Simulation summary

r²SCAN+rVV10 predicts that C5H7Br2ClN2O (No. 14) has a dNN(H–O) of 0.98 Å, a dNN(H–N) of 1.01 Å, a dNN(C–H) of 1.08 Å, a dNN(C–N) of 1.33 Å, a nearest-neighbour spacing d(C–C) of 1.37 Å and a dNN(C–Br) of 1.88 Å. r²SCAN+rVV10 gives C7H19Cl2IrOP2 (No. 7) a dNN(H–C) of 1.09 Å, a dNN(C–O) of 1.15 Å, a dNN(Ir–H) of 1.57 Å, a dNN(C–P) of 1.81 Å and a dNN(Ir–Cl) of 2.42 Å.